Calculated properties

At the DFT-r2SCAN level, a free-standing 0.72 nm thick (0001) film of TaN (P-6m2) (5 atomic layers, both faces Ta-terminated, with 6.7 O atoms/nm² adsorbed in an ordered layer on the top face, 300 K, current along [11-20]) (remark: not checked against measurements; a slightly lower magnetic state may exist) shows a ballistic Landauer conductance per width of 7.69 G₀/nm, a specific ballistic conductance Gb/A of 0.826 ×10¹⁵ S/m², a ballistic conductance per area normalized to the bulk value of 23.1 and a ratio of electrical conductivity to that of the bulk for a common constant relaxation time of 20.8.

According to HSE06 on r²SCAN geometries, R3m InGaZnO4 with 25% of the Zn atoms replaced by Sc (3.1×10²¹ cm⁻³) (host crystal with unmixed Ga and Zn layers at its undoped r2SCAN lattice constants, regularly spaced neutral dopants, without spin-orbit effects) (remark: not checked against measurements) has a penetration of the Fermi level into the rigid conduction band of the undoped host filled with as many electrons of 2.006 eV and a Fermi-level density of states N(EF) for the same number of electrons in rigid host bands of 3.2e+21 per eV per cm³.

According to ωB97M-V/SMD//B3LYP-D4, In–N bond cleavage in In(OH)2(H2O)-NHIn(OH)2(H2O) (a cluster model of InN) by H3PO4 in aqueous solution (3 extra explicit H2O, [etchant] = 1 M, incoming ligand coordinates to the metal first) (remark: this method missed its lab check; the metal has fewer neighbors than in many solids, so may react far more easily than its film; the metal may hold too few waters; ωB97M-V's barriers on metals are below measured ones; forms with a further bridge, which can be much lower, were left out) has an activation free energy at 25 °C (largest rise from the reactants or any earlier minimum) of 82.1 kJ/mol and a log10 of the per-bond transition state theory rate in s⁻¹ at 25 °C in 1 M etchant of -1.6.

At the DFT-r2SCAN level, Ga2LaNi (Cmmm) (r²SCAN geometry, a < c < b setting) shows an a-axis ρ₀λ figure of merit in the constant-mean-free-path approximation of 11.2 ×10⁻¹⁶ Ω m², a ρ₀λ product along b (constant mean free path approximation) of 50.5 ×10⁻¹⁶ Ω m², a resistivity–mean free path product for transport along c, constant-λ approximation of 9.63 ×10⁻¹⁶ Ω m² and a resistivity scaling figure of merit ρλ (constant-λ approximation, from orientation-averaged σ) of 14.1 ×10⁻¹⁶ Ω m².